DFT results

Crystal, Symmetry, Case, Functional, Remark, Result
AgCuOTe, P4/nmm, -, LDA, doubtful, density of states within about 0.2 eV of the Fermi energy 0.627 states/eV per atom
CoIr5Nb2, I4/mmm, -, HSE, -, atomic volume 14.2 Å³/atom
IrMoRuW, Pmmm, "neutral Ru_Mo center, 32-atom supercell", r²SCAN+SOC, -, density of states within about 0.4 eV of the Fermi energy 0.734 states/eV per atom
In4S3Sb4Se, Cm, -, HSE06+D3, -, average distance from Se to its 3 nearest neighbors 2.641 Å; average distance from S to its 3 nearest neighbors 2.528 Å
Al5Ga3P8, Amm2, "neutral P_i center, 32-atom supercell", HSE, -, calculated max. energy gap near EF 0.734 eV; calculated E_LUMO − E_HOMO 0.000 eV
Ba5P4, Cmce, "(001) surface, 4.2 Å film", HSE, -, ⟨dNN⟩ 2.923 Å; height difference between the highest and lowest nuclei in the film 2.489 Å; shortest interatomic distance 2.232 Å
Bi2Ga2Sb2Te9, C2/m, "2D slab, layer count 2", rVV10, -, cleavage energy 0.45 J/m2
Hg2ZnS3, Cmc21, "(010) surface, 3.5 Å film", optB88-vdW, doubtful: it includes the strain energy of another functional's geometry, surface energy σ 0.34 J/m2
HgTeCl, P-1, "sheet, 4 layers", mBEEF, -, ionization potential (IP) 5.70 eV
MoN8U2W, I4/mmm, -, r²SCAN, doubtful, ΔEf -0.52 eV/atom
AgRuScY (110), P4mm, 9.3-Å-thick slab, HSE12s+SOC, doubtful, density of states within about 0.2 eV of the Fermi energy 0.631 states/eV per atom
MnGaGe, P4/nmm, "Al substituting for Ga, 1 in 8", r²SCAN, -, ΔE_sub -0.09 eV
Ge2LaPt2Sc (10-10), P-3m1, 15.1-Å-thick slab, BEEF-vdW, -, E_vac − EF 4.76 eV
Hf2TiTe6, -, "neutral Hf vacancy in a sheet, 27-atom cell", rev-vdW-DF2, -, E_vac − EF 5.24 eV
Ag2Au7, P-31m, "Zn_Au center (next to 6 Ag and 6 Au), 1 out of 21", GGA-PBEsol, doubtful, ΔE_sub -0.15 eV
BSe, P-3m1, "2D slab, layer count 2", r²SCAN+D4, -, cleavage energy 0.22 J/m2